{"compound": "tetragonal double perovskite strontium zinc tungstate", "system": "(100) surface plane, d_slab = 5.5 Å", "method": "DFT-PBEsol", "calculated minimum vertical band gap [eV]": 3.118}